Computed values

Task: estimate the HSE06 result for Co2 Ni1 Pt2 (space group R3m).
Answer: formation energy -0.31 eV/atom

Q: What does MACE-MPA-0 (machine-learned potential) give for Nb11 Ta1 (space group Immm)?
A: The formation energy is 0.00 eV/atom.